Computed values

Q: What does DFT-HSE06 give for Mn$_2$ScInO$_6$ (R3)?
A: The theoretical least direct gap is 1.69 eV.

Task: estimate the DFT-r2SCAN result for Y$_3$Pt$_2$Ga$_7$ (Cmmm).
Answer: nearest neighbours (Pt–Ga) 2.45 Å and nearest neighbours (Y–Ga) 2.97 Å

Task: estimate the DFT-r2SCAN result for ordered Hf$_{0.5}$Ti$_{0.5}$O$_2$ (P1).
Answer: elastic constant (C24) -9.2 GPa, elastic constant (C25) -33.5 GPa, elastic constant (C26) 3.0 GPa, elastic constant (C34) -5.0 GPa, elastic constant (C35) -8.8 GPa and elastic constant (C36) 1.0 GPa

Q: What does DFT-r2SCAN give for Sr$_2$Mg$_3$AlSn$_4$ (P$\bar{4}$m2)?
A: The permittivity at 633 nm (ε1) is 12 and the permittivity at 633 nm (ε2) is 20.

Task: estimate the DFT-r2SCAN result for Ti$_6$CO$_2$N$_3$ (C2/m).
Answer: nearest neighbours (Ti–N) 2.05 Å, nearest neighbours (Ti–C) 2.10 Å and nearest neighbours (Ti–O) 2.21 Å

Task: estimate the DFT-r2SCAN result for Re3N (P-6m2).
Answer: absorption of a small sphere in water (400 to 700 nm) 8.4 μm²/μm³ and absorption of a small sphere in water (700 to 1350 nm) 5.1 μm²/μm³

Q: What does DFT-r2SCAN give for Ba2PuO2(PO4)2 (C2/m)?
A: The electron density of states mass is 10 m_e, the effective density of conduction states at 300 K is 8.4e+20 per cm³, the distance to the next conduction band of its spin is 0.06 eV, the distance to the conduction bottom of the other spin is 0.32 eV, the hole mass is 8.1 m_e and the hole density of states mass is 6.4 m_e.

Q: What does DFT-r2SCAN give for Fe2Ni9Al (P4/mmm)?
A: The reflectance (450 nm) is 64 %, the reflectance (550 nm) is 69 %, the reflectance (633 nm) is 70 % and the reflectance (650 nm) is 69 %.

Task: estimate the r2SCAN shifted to the HSE06 gap result for CuCm2(SO4)2(TeO3)2 (P-1).
Answer: refractive index at 589 nm (at 35° from c) 1.77, refractive index at 589 nm (at 58° from b) 1.84 and refractive index at 589 nm (at 10° from a) 1.86

Task: estimate the DFT-r2SCAN result for SrLaZn$_4$ (Pmmm).
Answer: states at the Fermi level per eV per atom of its element (Sr 4d) 0.98, states at the Fermi level per eV per atom of its element (La 5d) 1.83, states at the Fermi level per eV per atom of its element (La 4f) 0.17 and states at the Fermi level per eV per atom of its element (Zn 3d) 0.009

Q: What does DFT-r2SCAN give for Na$_3$Cr$_3$TaSe$_8$ (R$\bar{3}$m)?
A: The site moments (Cr) is 3.06 μB and the site moments (Ta) is 0.48 μB.

Q: What does DFT-r2SCAN give for the 99Ru Mössbauer parameters of RuCu$_2$Zn$_8$ (C2/m)?
A: The isomer shift against Ru metal (Ru) is -0.60 mm/s, the quadrupole coupling (Ru) is 0.48 mm/s, the field gradient Vzz (Ru) is 6.13 ×10²¹ V/m² and the field gradient's asymmetry (Ru) is 0.55.